When the (101) surface of hafnium palladium hydride Hf₂PdH₂ (I4/mmm) (film thickness 9.2 Å) is calculated with PET-MAD-S 1.6 (machine-learned potential), the γ_surf is 2.07 J/m².
We ran DFT-PBEsol on the (010) surface of SrPd₂Bi intermetallic (Pna2₁) (film thickness 9.7 Å) and found that its γ_surf is 0.91 J/m².
When the wurtzite manganese(II) telluride (112̄0) surface (film thickness 8.9 Å) is calculated with DFT-r2SCAN (remark: not the ground state; doubtful: it includes the strain energy of another functional's geometry), the γ_surf is 0.35 J/m².
When the (100) surface of Nb₂Fe intermetallic (I4/mmm) (film thickness 6.2 Å) is calculated with r2SCAN+rVV10 (remark: doubtful: it includes the strain energy of another functional's geometry), the γ_surf is 2.82 J/m².
When the (100) surface of W6Mo (I4/mmm) (4.7 Å film) is calculated with DFT-PBEsol, the γ_surf is 4.29 J/m².
When the (010) surface of Ba₂Au₆AgZn intermetallic (C2/m) (film thickness 13.8 Å) is calculated with DFT-r2SCAN, the γ_surf is 0.61 J/m².
When the L12 InPt₃ (311) surface (film thickness 4.8 Å) is calculated with SG4 (remark: doubtful: it includes the strain energy of another functional's geometry), the γ_surf is 1.90 J/m².
When the (100) surface of K2CuVSe4 (Fddd) (4.2 Å film) is calculated with DFT-PBEsol, the γ_surf is 0.82 J/m².
We ran DFT (LDA) on the (100) surface of zirconium sulfide Zr₃S (I4̄) (film thickness 10.7 Å) (remark: doubtful: it includes the strain energy of another functional's geometry) and found that its γ_surf is 1.93 J/m².
We ran r2SCAN+rVV10 on the (110) surface of Sc₃RhNi₂ intermetallic (P4/mmm) (film thickness 4.4 Å) and found that its γ_surf is 1.63 J/m².
We ran DFT-PBEsol on the (100) surface of strontium platinum germanide SrPtGe₃ (I4mm) (film thickness 6.7 Å) and found that its γ_surf is 0.89 J/m².
When the (110) surface of RuPt₅ intermetallic (P4/mmm) (film thickness 7.7 Å) is calculated with DFT-PBEsol, the γ_surf is 2.41 J/m².
We ran HSE12s on the (101) surface of Ba₂LaRh intermetallic (P4/nmm) (film thickness 8.0 Å) (remark: doubtful: it includes the strain energy of another functional's geometry) and found that its γ_surf is 0.53 J/m².
We ran DFT-r2SCAN on the (10-10) surface of Ti2FeAl3 (P63/mmc) (8.7 Å film) (remark: doubtful: it includes the strain energy of another functional's geometry) and found that its γ_surf is 1.70 J/m².
We ran WC on the (010) surface of Al2Si2O7 (C2/m) (12.2 Å film) (remark: doubtful: it includes the strain energy of another functional's geometry) and found that its γ_surf is 1.29 J/m².
We ran PBEsol+D3 on the (001) surface of rubidium cadmium fluoride Rb₂CdF₄ (I4/mmm) (film thickness 13.8 Å) and found that its γ_surf is 0.35 J/m².
We ran DFT-r2SCAN on the (11-20) surface of KCuSe (P63/mmc) (4.1 Å film) and found that its γ_surf is 0.35 J/m².
We ran DFT-PBEsol on the (11-20) surface of BaLaPd2Sb2 (P-3m1) (9.1 Å film) and found that its γ_surf is 0.88 J/m².
When the (100) surface of NiCu2Si (I-4m2) (3.6 Å film) is calculated with MACE-MPA-0 (machine-learned potential), the γ_surf is 1.33 J/m².
When the GST124 (101̄1) surface (R3̄m) (film thickness 11.0 Å) is calculated with DFT-r2SCAN (remark: doubtful: it includes the strain energy of another functional's geometry), the γ_surf is 0.21 J/m².
When the (010) surface of CrAu₈Ag₂ intermetallic (P1̄) (film thickness 9.8 Å) is calculated with HISS (remark: not the ground state; doubtful: it includes the strain energy of another functional's geometry), the γ_surf is 1.08 J/m².
When the (010) surface of palladium antimonide Pd₃Sb₂ (Ibam) (film thickness 5.4 Å) is calculated with r2SCAN+rVV10, the γ_surf is 0.86 J/m².
We ran DFT-r2SCAN on the (110) surface of Rh₃CoGa₄ intermetallic (P4/mmm) (film thickness 6.3 Å) and found that its γ_surf is 1.49 J/m².
We ran DFT-r2SCAN on the (101̄0) surface of scandium iron selenide Sc₆FeSe₂ (P6̄2m) (film thickness 12.7 Å) and found that its γ_surf is 0.66 J/m².
We ran PET-OMAD-S (machine-learned potential) on the (001) surface of yttrium gold telluride Y₅AuTe₄ (I4/m) (film thickness 6.1 Å) and found that its γ_surf is 0.50 J/m².
When the (001) surface of molybdenum zinc nitride Mo₃Zn₂N (P4₁32) (film thickness 8.4 Å) is calculated with DFT-r2SCAN, the γ_surf is 2.52 J/m².
We ran LAK on the (112̄0) surface of magnesium zinc phosphide MgZn₂P₂ (P3̄m1) (film thickness 9.8 Å) (remark: doubtful: it includes the strain energy of another functional's geometry) and found that its γ_surf is 0.80 J/m².
We ran PET-OMat-S (machine-learned potential) on the (100) surface of lithium iron oxide LiFeO₃ (Pnna) (film thickness 4.8 Å) (remark: not the ground state) and found that its γ_surf is 0.72 J/m².
When the (010) surface of La₂GaAl₅ intermetallic (Amm2) (film thickness 13.2 Å) is calculated with DFT-HSE06 (remark: doubtful: it includes the strain energy of another functional's geometry), the γ_surf is 1.21 J/m².
When the (11-20) surface of BaNi3 (R-3m) (6.1 Å film) is calculated with SevenNet-l3i5 (machine-learned potential), the γ_surf is 0.94 J/m².
We ran PET-OMAD-S (machine-learned potential) on the (111) surface of iridium aluminum boride Ir₆Al₂B (Fm3̄m) (film thickness 9.1 Å) and found that its γ_surf is 2.17 J/m².
We ran SCAN+rVV10 on the Na₂FrAsS₄ (100) surface (I4̄2m) (film thickness 3.6 Å) (remark: doubtful: it includes the strain energy of another functional's geometry) and found that its γ_surf is 0.35 J/m².